r²SCAN gives Ti2CrNiO6 (R3) a largest single-site spin moment (m_max) of 3.190 μ_B.
PBE0 gives InScN2 (P3m1) a calculated Eg of 2.97 eV.
PBE gives ZrHfN2 (P4/mmm) a Debye temperature from elastic wave velocities of 556.8 K.
PET-OMAD-S (machine-learned potential) predicts that Sc3In2N5 (I4/mmm) (remark: without LO-TO splitting) has a maximum zone-center phonon frequency (no LO-TO splitting) of 605 cm⁻¹.
GW (G0W0 from PBE) predicts that ScAlN2 (P4/mmm) has a calculated Eg of 1.75 eV.
r²SCAN gives Ta3Mo2CrN6 (P3m1) (+1% biaxial strain in the (0001) plane) a density of electronic states g(E) within roughly 0.4 eV on either side of the Fermi level of 0.433 states/eV per atom.
PBEsol predicts that Ruddlesden-Popper dibarium stannate (I4/mmm) ((001) in-plane biaxial strain of +3%) has a strain energy per atom of 15.74 meV atom⁻¹ and a half-trace of the in-plane stress tensor (compression negative) of 4.974 GPa.
PBE gives CuCrAsCl (R3m) a cell volume per atom of 19.1 A^3/atom.
PET-MAD-S 1.6 (machine-learned potential) predicts that AuZnGaAs2 (P2/m) (remark: doubtful: it relaxed to a cell whose proportions differ from the given one's by over 8%; without LO-TO splitting) has a maximum zone-center phonon frequency (no LO-TO splitting) of 185 cm⁻¹.
PBE gives hcp elemental lead a ρ0λ along c of 8.187 10⁻¹⁶ Ω m².
MACE-MPA-0 (machine-learned potential) predicts that LiBi (P4/mmm) (+1.6% uniaxial strain along [100]) has a strain energy per atom of 1.284 meV atom⁻¹ and a uniaxial stress (+ tensile, − compressive) of 1.048 GPa.
PET-OMAD-S (machine-learned potential) predicts that Ba2CaTeO6 (I4/m) has a cell volume per atom of 15.0 A^3/atom.
PBEsol gives Au3Ag3Sn2 (Pm) ([001], [010] shear strain component = +4.5%) a calculated Eg of 0.00 eV.
PBEsol gives RhAg (Cmmm) a density of electronic states g(E) within roughly 0.2 eV on either side of the Fermi level of 1.326 states/eV per atom and an average vF of 3.459 10⁵ m/s.
MACE-MPA-0 (machine-learned potential) gives W2PtNi (C2/m) an isotropic shear modulus μ (Hill approximation) of 72.07 GPa, an aggregate Young's modulus Y (VRH) of 198.4 GPa, a Hill-averaged Poisson ratio of 0.376, a polycrystalline longitudinal elastic wave velocity vl of 4.547 km s⁻¹, a polycrystalline shear wave velocity of 2.024 km s⁻¹ and a Debye temperature from elastic wave velocities of 277.8 K.
PBEsol predicts that monoclinic aluminum orthoniobate (C2/m) (-0.5% strain applied along the [001] axis) (remark: doubtful) has a CBM effective mass of 1.30 m_e.